Q: What does r2SCAN meta-GGA give for the (001) C₃Hf₂Ta₂ surface (C2/m)?
A: The WF is 3.89 eV.

Task: estimate the r2SCAN meta-GGA result for the (001) GaMnNi₃ surface (C2/c).
Answer: WF 4.77 eV

Task: estimate the r2SCAN meta-GGA result for the (001) Nb₃Te₂ surface (I4/mmm).
Answer: WF 3.87 eV

Q: What does r2SCAN meta-GGA give for the (310) antiperovskite CEr₃Tl surface?
A: The WF is 3.02 eV.

Q: What does r2SCAN meta-GGA give for the (101̄4) C₂TiV surface (R3̄m)?
A: The WF is 4.11 eV.

Task: estimate the r2SCAN meta-GGA result for the (110) surface of TaW3 (Fm-3m).
Answer: WF 4.78 eV

Q: What does r2SCAN+rVV10 give for the (202̄1) BaPt surface (P6₃/mmc)?
A: The WF is 2.35 eV.

Task: estimate the r2SCAN meta-GGA result for the (213̄2) AcIr₃Zn₂ surface (P6/mmm).
Answer: WF 3.97 eV

Q: What does r2SCAN meta-GGA give for the (201) B₂MoNb₂ surface (P4/mbm)?
A: The WF is 4.40 eV.

Q: What does r2SCAN meta-GGA give for the (100) Al₂Te₂Y₅ surface (Cmce)?
A: The WF is 3.50 eV.

Task: estimate the r2SCAN meta-GGA result for the (011̄2) C₃HfTi₂ surface (P3̄m1).
Answer: WF 4.41 eV

Q: What does r2SCAN meta-GGA give for the (100) CaNi₅Si₂ surface (Immm) (no spin)?
A: The WF is 4.03 eV.

Task: estimate the r2SCAN meta-GGA result for the (011̄1) Ir₂Ru surface (P3̄m1).
Answer: WF 5.36 eV

Q: What does r2SCAN meta-GGA give for the (001) surface of Zr5Al3 (I4/mcm)?
A: The WF is 3.74 eV.
As measured, Zr5Al3 (phase not stated) has a work function of 3 eV (1550 K, approximate).

Q: What does r2SCAN meta-GGA give for the (001) C₂HfNb₂ surface (Immm)?
A: The WF is 2.77 eV.

Q: What does r2SCAN meta-GGA give for the (111) AgMg₄Zn surface (I422)?
A: The WF is 3.82 eV.

Q: What does r2SCAN meta-GGA give for the (001) surface of Zr4C2O (C2/m)?
A: The WF is 3.47 eV.

Task: estimate the r2SCAN meta-GGA result for the (001) Au₃LaSi₂ surface (C2/m).
Answer: WF 4.60 eV

Task: estimate the r2SCAN meta-GGA result for the (110) CSnY₃ surface (Pm3̄m).
Answer: WF 2.61 eV

Task: estimate the r2SCAN meta-GGA result for the (011̄8) Co₄MnTi₃ surface (R3̄m).
Answer: WF 4.44 eV

Task: estimate the GGA-PBEsol result for the (112̄1) beta-NNb₂ surface.
Answer: WF 4.11 eV

Q: What does r2SCAN+rVV10 give for the (112̄3) Al₃CuHf₂ surface (R3̄m)?
A: The WF is 4.16 eV.

Task: estimate the r2SCAN+rVV10 result for the (021) In₂NiTb surface (Cmcm) (no spin).
Answer: WF 3.88 eV

Task: estimate the r2SCAN meta-GGA result for the (101̄0) BiSc₃Te₂ surface (P6₃/mmc).
Answer: WF 4.00 eV

Task: estimate the r2SCAN meta-GGA result for the (001) N₂ScTi₂ surface (Immm).
Answer: WF 2.52 eV

Q: What does r2SCAN meta-GGA give for the (112̄0) Al₄Co₃ surface (R3̄m)?
A: The WF is 4.68 eV.

Task: estimate the r2SCAN meta-GGA result for the (2̄11) Ag₆Au₂Pd₃ surface (P1̄).
Answer: WF 4.73 eV

Task: estimate the r2SCAN meta-GGA result for the (101̄0) Hf₂InN surface (P6₃/mmc).
Answer: WF 3.71 eV

Task: estimate the r2SCAN meta-GGA result for the (107) MgTb₂ surface (I4/mmm).
Answer: WF 3.13 eV

Task: estimate the r2SCAN meta-GGA result for the (103) MnSb₂Sr surface (P4/nmm).
Answer: WF 3.45 eV

Q: What does r2SCAN meta-GGA give for the (331) cubic Laves phase LaMg₂ surface?
A: The WF is 3.15 eV.

Q: What does r2SCAN meta-GGA give for the (20-21) surface of Co3Ni (P63/mmc)?
A: The WF is 4.77 eV.